Crystal, Case, Functional, Remark, Result
low-density amorphous InGaZnO4 (4.75 g/cm³), "96 O atoms, sample 6, generated by quenching, no defect introduced", HSE06 on r2SCAN geometries, such values missed their lab check; a learned potential made the glass, mean size of the quadrupole coupling C_Q of ¹⁷O (over all) 4.48 MHz; mean size of the quadrupole coupling C_Q of ¹⁷O (over the 70 bonded to 3 metals) 5.15 MHz; mean size of the quadrupole coupling C_Q of ¹⁷O (over the 26 bonded to 4 metals) 2.68 MHz
amorphous In-Ga-Zn oxide (In:Ga:Zn = 2:1:1), "99 O atoms, defect-free, quenched sample 7", DFT-r2SCAN, such values missed their lab check; a learned potential made the glass, mean size of the quadrupole coupling C_Q of ¹⁷O (over all) 3.77 MHz; mean size of the quadrupole coupling C_Q of ¹⁷O (over the 54 bonded to 3 metals) 4.74 MHz; mean size of the quadrupole coupling C_Q of ¹⁷O (over the 45 bonded to 4 metals) 2.62 MHz
amorphous In-Ga-Zn-O (In:Ga:Zn = 2:2:1), "98 O atoms, sample 7, generated by quenching, no defect introduced", HSE06 on r2SCAN geometries, such values missed their lab check; a learned potential made the glass, mean size of the quadrupole coupling C_Q of ¹⁷O (over all) 3.97 MHz; mean size of the quadrupole coupling C_Q of ¹⁷O (over the 55 bonded to 3 metals) 4.96 MHz; mean size of the quadrupole coupling C_Q of ¹⁷O (over the 43 bonded to 4 metals) 2.71 MHz